Crystal; Symmetry; Case; Theory; Lowest phonon frequency ω_min across Γ (acoustic modes excluded) and the cell-doubling q-points in vdW-inclusive r2SCAN [1/cm]
Rb4BaSb2; R-3m; element: Ba; r2SCAN+rVV10; -31
RbAgAu2Se2; C2/m; element: Rb; r2SCAN+rVV10; 23
CsBaSb; P63/mmc; element: Ba; r2SCAN+rVV10; 24
Rb2K2CdP2; R-3m; -; r2SCAN+rVV10; 26